Computed values

compound  case  method  remark  Arrhenius activation energy of the surface reaction starting from the adsorbed state at 250 °C [eV]  lg(k/s⁻¹) for the reaction starting from the adsorbed state, 250 °C  log10(k_rev/s⁻¹) at 250 °C  kB T² d ln k_des/dT for the gaseous product at 250 °C [eV]  log10 of the desorption rate constant of the gaseous product in s⁻¹ at 250 °C  log10 of the forward rate per site in s⁻¹ at 250 °C, ignoring the reverse reaction
OH-terminated amorphous SiO2 (4.1 OH nm⁻²)  reaction O-H* + Ru(EtCp)2 → O-Ru(EtCp)* + EtCpH (Ru(EtCp)2 = bis(ethylcyclopentadienyl)ruthenium) at a full inhibitor layer of tris(dimethylamino)(methyl)silane (bound by SiMe(NMe2)3 + H* → SiC5H15N2* + C2H7N; 1.4 per nm²), less one molecule per cell,, 1.45 nm² surface unit cell, gas-phase pressure of 10 Pa  transition-state theory on ωB97M-V//r2SCAN+rVV10  not checked against measurements; one patch of a glass that a learned potential made; the slab has a lower form; with estimated vibrations  2.21  -8.6  1.1  1.78  -1.1  -11.8